## Hf(NEtMe)4 adsorbed on bare Cu(111), coverage 0.67 per nm², intact
r2SCAN+rVV10 results
surface preparation energy (distortion to the adsorption geometry): 0.36 eV
E_def(adsorbate): 1.09 eV
interaction energy between the distorted adsorbate and distorted surface: -3.36 eV
E_ads,nl (nonlocal dispersion part of the adsorption energy): -1.32 eV

## Al-doped HfO2/SiO2 on Si(001), Si atom (bonded to 4 O at 1.60 to 1.63 Å; 2.4 Å into the amorphous SiO2 from the SiO2/HfO2 interface nearest the channel's upper face) in a stack
HSE06 ΔSCF results
remark: atoms' shifts narrowly missed their lab check; one small model of the interface; the frozen core made Si's shifts 12% too large in test molecules; includes this model's interface dipole
Si 2p binding energy shift relative to the average inside the Si layer: 3.50 eV